Simulation summary

Compound & Symmetry & System & Functional & Remark & Result \\
\hline
AuAl2 & Fm-3m & Cl trapped at a vacancy of Au, Cl next to 8 Al, including the vacancy's formation, Cl taken from Cl2 gas, removed Au referred to the pure element & r2SCAN+rVV10 on rescaled r2SCAN geometries & not checked against measurements; it has a very soft mode at the vacancy, so its vibrations are rough & solution energy including r2SCAN zero-point energy 2.30 eV \\
rock-salt MgO Σ3 (55-1)/(117)[1-10] asymmetric tilt grain boundary & - & - & DFT (r2SCAN) & - & distance from the centre of the largest interstitial void to the nearest atomic nucleus 2.08 Å \\
CH3CHCH(a) → CH3CCH(a) + H(a) on the (110) face of CsCl-prototype RuSi terminated by both Ru and Si & - & - & RPBE//rev-vdW-DF2 & - & activation barrier relative to the adsorbed reactant 0.84 eV \\
InGaZnO4 & P2/m, no. 10 & F_{O}–Mg_{Zn}, Ga and Zn ordered in rows, charge +1, on the O site with 1 Zn at 1.98 Å and 3 In at 2.15 to 2.17 Å, atom: F with 1 Mg at 2.03 Å and 3 In at 2.34 to 2.36 Å, part of the defect & DFT (r2SCAN) & - & net Bader charge on F in the ground state -0.83 e \\
gaseous BCl3(SMe2) & - & - & PBE0-D3(BJ) & - & d_B-Cl (central atom-ligand bond) 1.823 Å; d_B-S (central atom-ligand bond) 1.997 Å; intrinsic atomic orbital partial charge on the central boron -0.01 e; net Bader charge on the B center 1.92 e \\
rock salt Al0.67Sc0.33N with Ca on 18.8% of the cation sites and compensating vacancies on 6.25% of the N sites & - & stress-free, one quasi-random Al23Sc16Ca9N45 cell & DFT-PBEsol & not checked against measurements & cell parameter a 4.436 Å \\
isolated neutral Rb–Sr atom pair & - & lowest electronic state found, classical scattering, repulsive part of the potential, Sr projectile on a stationary Rb target, lab-frame energy & scalar-relativistic r2SCAN & not checked against measurements & nuclear stopping cross-section Sn(E) at E = 203 eV 539 eV Å²; nuclear stopping cross-section Sn(E) at E = 608 eV 944 eV Å²; nuclear stopping cross-section Sn(E) at E = 2025 eV 1590 eV Å²; nuclear stopping cross-section Sn(E) at E = 6076 eV 2500 eV Å² \\
process e⁻ + CH2FCF3 → CF3⁻ + CH2F (DEA, gas phase) & - & parent molecule: 1,1,1,2-tetrafluoroethane & r2SCAN-D4//ωB97X-D3(BJ) & not checked against measurements & thermochemical threshold at 0 K 2.29 eV \\
GaN (wurtzite), Zn content 25% and Si content 25% of cation sites & - & zero stress, one Ga24Zn12Si12N48 SQS supercell, best unconstrained minimum-energy path found for switching 48 f.u. & r2SCAN+rVV10 & not checked against measurements & energy barrier for polarization reversal 111.8 meV per formula unit \\
aqueous cleavage of the Si-O bond of Si(OH)2-O in the ring Si(OH)2O(Si(OH)2O) (a cluster model of strained SiO2) by F⁻ & - & microsolvated by 3 extra waters, 1 mol/L etchant, associative route & ωB97M-V/SMD//B3LYP-D4 & this method missed its lab check & gas-phase electronic term ΔE‡_gas of the Gibbs energy of activation at 25 °C -151.2 kJ/mol; solvation contribution to the Gibbs free energy of activation (implicit solvent, 25 °C) 91.3 kJ/mol; contribution of the zero-point energy change to the free energy of activation at 25 °C 16.5 kJ/mol; thermal enthalpy contribution to ΔG‡ at 25 °C -6.9 kJ/mol; activation entropy term −TΔS‡ at 25 °C 70.4 kJ/mol \\
SiIN(CH3)2* → N(CH3)2* + SiI* on hex. MoSi2(10-11) (Si-term.) & - & - & optB88-vdW//rev-vdW-DF2 & the same calculation in rev-vdW-DF2 missed its lab check & activation barrier relative to the adsorbed reactant 0.55 eV \\
alpha-quartz SiO2 & - & N_{O}–Na_{i}, C1 geometry, q = +1 & HSE06 at r2SCAN's lattice & - & interatomic distance d_N–Si from the defect N, averaged over 2 adjacent Si atoms 1.723 Å \\
reaction Ti(CH3C(CH2)CH3)(N(CH3)2)2Cl* → Ti(N(CH3)2)2Cl* + CH3C(CH2)CH3* on Al-terminated Al3Ti(110) & - & - & rev-vdW-DF2 & this method missed its lab check & activation barrier relative to the adsorbed reactant 0.53 eV \\
1T-PtSe2 monolayer, free-standing, with adjacent upper-face and lower-face Se vacancies at minimum separation and one Li atom & - & at its adsorption site & r2SCAN+rVV10 & - & net Bader charge of Li 0.91 e; Hirshfeld moment on Li 0.02 μ_B; total spin magnetic moment 1 μ_B; nearest-neighbour Li–Pt distance 2.66 Å \\
bare Cu(111) & - & methoxo(methyl)bis(methylcyclopentadienyl)hafnium adsorbed on a full inhibitor layer of pyridine (bound by pyridine → C5H4N* + ½ H2; 4.7 per nm²), 1.48 nm² cell & transition-state theory on optB88-vdW//r2SCAN+rVV10 & not checked against measurements; with estimated vibrations & activation energy for molecular desorption from the Arrhenius equation at 250 °C 0.77 eV; decadic logarithm of the molecular desorption rate constant in s⁻¹ at 150 °C 9.5; decadic logarithm of the molecular desorption rate constant in s⁻¹ at 250 °C 11.3; decadic logarithm of the molecular desorption rate constant in s⁻¹ at 350 °C 12.5 \\
SrGa2 & P6/mmm, no. 191 & r2SCAN-relaxed structure & DFT (r2SCAN) & - & G/A (ballistic) across (0001) 0.222 ×10¹⁵ S/m²; G/A (ballistic) across (10-10) 0.397 ×10¹⁵ S/m²; G/A (ballistic) across (11-20) 0.394 ×10¹⁵ S/m²; G/A (ballistic) across (10-11) 0.347 ×10¹⁵ S/m² \\
Ru & P6_3/mmc, no. 194 & Be_Ru at the unstable stacking fault along the 1/3[-12-10] slip path on (10-10) & DFT (r2SCAN) & - & Bader charge of Be at the site nearest the fault plane 1.37 e; shortest interatomic distance from Be at the site adjacent to the fault plane (closest site) 2.576 Å; net atomic charge of Be from Bader analysis, far from the fault 1.41 e; nearest-neighbor distance of Be far from the fault 2.627 Å; relaxation volume far from the fault -2.9 Å³ \\
Cu2O(100) with 5.6 bridging OH per nm² (a model of copper's native oxide) & - & reaction O-H* + CoCp(CO)2 → O-Co(CO)2* + CpH (CoCp(CO)2 = dicarbonyl(cyclopentadienyl)cobalt), 1.43 nm² cell, gas at 10 Pa & transition-state theory on r2SCAN+rVV10 & this method missed its lab check on sticking probabilities; its electronic state is in doubt; with estimated vibrations & log10 of the prefactor of the reaction from the adsorbed state in s⁻¹ at 250 °C 12.0; log10 of the forward rate constant from the adsorbed state (s⁻¹) at 250 °C -2.0 \\
the reaction Ir(CH2CHCH2)(CH2CCH2)* → Ir(CH2CHCH2)* + CH2CCH2* on Si-terminated IrSi(011) (axes b < a < c) & - & - & RPBE//rev-vdW-DF2 & this method puts whole depositions too far uphill & energy change of the surface reaction, each species adsorbed on its own 0.23 eV \\
C54 TiSi2 (101) twin boundary with interstitial nitrogen & - & 2.49 solutes/nm², a < b < c setting & PBEsol + Landauer transport & the same calculation in r2SCAN missed its lab check on pure metals' clean boundaries; may not be converged & change in specific resistance relative to the clean grain boundary 0.483 fΩ m²; RA 1.45 fΩ m²; mean electron reflectivity 48.3 %; Landauer conductance divided by cross-sectional area 0.3325 ×10¹⁵ S/m² \\
rutile MgF2 & - & As_{i} defect & DFT (r2SCAN) & the spin is unsure; a lower state may be missing & number of unpaired electrons (q = -2) 1; number of unpaired electrons (q = -3) 0.0; As local moment for q = +2 (PAW sphere) 0.46 μ_B; As local moment for q = 0 (PAW sphere) 0.41 μ_B; As local moment for q = -2 (PAW sphere) 0.37 μ_B \\
V_O defect in the interface region of a-HfO2 on a-InGaZnO4 & - & 6.4 Å deep in the a-InGaZnO4 layer measured from interface 1, bonded to 1 Ga, 2 In and 1 Zn & hybrid DFT (HSE06) & one site in one model; one charge is only metastable; the glass itself may hold the carrier; the defect moves or rebonds away from this site; not converged with the cell's size; a lower structure may be missing; this method missed its lab check & Et − Ev (+2/0), a-InGaZnO4 3.26 eV; CTL (+2/0) depth below the a-InGaZnO4 CBM -0.63 eV; Et − Ev (+2/0), a-HfO2 3.02 eV; CTL (+2/0) depth below the a-HfO2 CBM 2.53 eV \\
Ti adsorbed on free-standing single-layer h-BN & - & - & dielectric-dependent range-separated hybrid r2SCAN & such values missed their lab check & trap level Et − Ev (2+/1+) -0.03 eV; vacuum-referenced (+2/+1) charge transition level -7.88 eV; trap level Et − Ev (1+/0) 3.70 eV; vacuum-referenced (+1/0) charge transition level -4.15 eV \\
amorphous Si3N4 surface with 4.3 NH2 nm⁻² and 4.3 NH nm⁻² & - & tetraisopropoxohafnium adsorbed on a full inhibitor layer of acetylacetone (enol) (bound by Hacac + NH2* → C5H7O2* + NH3; 3.4 per nm²), less one molecule per cell,, 1.16 nm² supercell, gas pressure 10 Pa & transition-state theory on rev-vdW-DF2//r2SCAN+rVV10 & not checked against measurements; crowded by its periodic images; one patch of a glass that a learned potential made; the slab has a lower form; with estimated vibrations & log₁₀ of the equilibrium fractional surface coverage of the undissociated molecule at 250 °C, reactions excluded -8.3 \\